Cu₂CdSiSeS₃ (Cm), Si vacancy (V(Si)) by HSE06 → (3−/2−) triple acceptor level above the valence band 1.61 eV, (3−/2−) triple acceptor level below the conduction band 0.48 eV, (4−/3−) transition level above the valence band 2.03 eV, (4−/3−) transition level below the conduction band 0.06 eV
dibarium silicide (Ba₂Si) (Pnma), Ba-site Sr (Sr(Ba)), 4c site (0.15, 0.25, 0.58), most favorable growth conditions for this defect by r2SCAN with HSE06 band edges → formation energy with the Fermi level at midgap -0.04 eV
Dy2OS2 (Pnma), N on S's site, site 4c at 0.4 0.25 0.01 by r2SCAN with HSE06 band edges (remark: further charges may be stable) → 0–0 transition energy for electron capture starting from charge state 0 2.36 eV, Franck–Condon relaxation energy on electron trapping by the 0 charge state 0.72 eV, average phonon energy ⟨ħω⟩ for electron trapping at a defect of charge 0 36 meV, lower bound on the Huang–Rhys factor S for electron capture in charge state 0 20.1, classical CC-diagram barrier to nonradiative electron trapping by a defect of charge 0 0.95 eV, E_em (radiative e⁻ capture, initial charge 0) 1.65 eV
β-magnesium sulfate, interstitial H atom (Hᵢ) by r2SCAN with HSE06 band edges → ZPL for capture of a valence-band hole (initial charge state -1) 4.48 eV, Franck–Condon relaxation energy on hole trapping by the -1 charge state 3.56 eV
(103) La₃Ta₂N₅Se₂ surface (I4/mmm), a half-occupied layer of La termination above Se, from the bulk band edges by r2SCAN → ionisation energy 4.74 eV
(100) Y₃Ru₄Ge₁₃ surface (Pm3̄n), Y₂Ge₅ termination above 2 Ge by r2SCAN → work function 3.97 eV
lithium tellurite (Li₂TeO₃) (C2/c), (001) facet, Te termination above O by r2SCAN+rVV10 → shift of the outer Te atoms toward the vacuum, relative to the slab midplane 0.01 Å
(110) Ni₇Ir surface (Fm3̄m), 2 Ni (out of Ni₃Ir) termination above 4 Ni by r2SCAN → work function 4.46 eV
LuₓSc₁₋ₓVO₄ (x = 0.125) (I4₁/amd), random solid solution by r2SCAN → heat of mixing 1.8 meV/atom, interaction parameter Ω 0.099 eV per shared site, volumetric mass density 4.11 g/cc, relative volume deviation from Vegard's law 0.0 %
TaBSe (R3̄m) by r2SCAN+rVV10 → first-neighbor distance r(B–B) 1.87 Å, distance between the nearest tantalum and boron atoms 2.42 Å, distance between the nearest tantalum and selenium atoms 2.58 Å
NbRuSb half-Heusler, Sb-site Te (Te(Sb)), at the allowed chemical potentials that minimize its formation energy by r2SCAN with HSE06 band edges (remark: further charges may be stable) → E_f(q = +1, E_F = E_VBM) -0.75 eV, E_f(q = 0, E_F = E_VBM) 0.26 eV
La₄Al₂O₉ (P2₁/c), Al interstitial (Alᵢ) by r2SCAN with HSE06 band edges (remark: further charges may be stable) → PL FWHM (300 K, hole capture, initial charge +1) 0.66 eV